DFT results

| Formula | Functional | Density of states within about 0.4 eV of the Fermi energy [states/eV per atom] | G_Hill [GPa] | E_VRH [GPa] | Single-crystal elastic constant C11 [GPa] | Single-crystal elastic constant C12 [GPa] | Single-crystal elastic constant C44 [GPa] |
|---|---|---|---|---|---|---|---|
| CsCl-type InPd | GGA-PBEsol | 0.347 | 33.48 | 92.87 | 157.1 | 127.2 | 56.87 |